DFT results

formula, symmetry, case, theory, remark, net magnetic moment [μB/atom], measured
(1 1 0)-oriented GeCo surface, Pm-3m, 8.3 Å film, PBE, -, 0.30, -
CrFeTe2, Imm2, -, LDA, -, 1.45, -
(10-10)-oriented PdCo surface, P-3m1, 4.5 Å film, vdW-DF2, -, 1.07, -
CoCu, P-6m2, "(11-20) surface, 8.7 Å film", PBE, -, 0.84, -
Mn2RuGe, Ama2, -, PBEsol, doubtful, 0.51, -
FeNi2, P2/m, "(001) surface, 12.1 Å film", PBEsol, -, 1.34, -
MoNiSi, F-43m, "(110) surface, 9.9 Å film", r2SCAN, -, 0.39, -
B2 CoFe, Pm-3m, -, WC, -, 2.27, "saturation moment per atom = 2.35 μB (CsCl type (B2), atomically ordered)"
MgFeB4, P6/mmm, -, LDA, -, 0.41, -
Na2NiCl4, Pbam, -, revPBE, -, 0.29, -
(1 1 0)-oriented Pd₃Fe surface, Pmmm, 4.5 Å film, PBE, -, 1.05, -
Co₃Ti₃Si₂Ge, P-6, -, PBE, -, 0.05, -
CoAl, C2/m, -, r2SCAN, -, 0.39, -
CaFe2P2, I4/mmm, "(100) surface, 5.7 Å film", LDA, -, 0.11, -
InTi, P-6m2, -, r2SCAN, -, 0.56, -
chromium dioxide, -, "(100) slab, about 9 Å thick", PBEsol, -, 0.67, -